AlMo₄W₂Ti (space group R3m), -1% uniaxial strain along [0001] / r2SCAN meta-GGA / volume 16 Å³ per atom
Ga₂Al₂In₂Te₅Se (space group Cm), +3% uniaxial strain along [010] / MACE-MPA-0+D3(BJ) (machine-learned potential) / volume 31 Å³ per atom